With rev-vdW-DF2, we obtain for the band of the O-H stretch of weakly hydrogen-bonded OH bonded to Si (the lower in wavenumber of 2 such; 3 modes per cell) at the reacting site before the step O-SiMe3* + BCl3 → O-BCl2* + SiMe3Cl (earlier: SiMe3(NMe2) binds at O-H and loses NMe2 as HNMe2) on α-cristobalite SiO2(101) with 4.9 single silanols per nm² (1.6 nm² cell) a mean bond distance of the stretching bonds of 0.981 angstrom.